Calculated properties

amorphous InGaZnO4 (cooled at 3 K/ps), Ga atom (bonded to 4 O; 3.08 Å from the defect) at interstitial H (charge -1; as H on metal; nearest metals Ga at 1.6 Å, Zn at 2.0 Å, Zn at 2.4 Å, Ga at 3.1 Å and Zn at 3.1 Å)
functional: DFT-r2SCAN
remark: such values missed their lab check; a learned potential made the glass; usually not the lowest form at this charge
⁷¹Ga quadrupole coupling constant (C_Q): 18.4 MHz
η (EFG): 0.51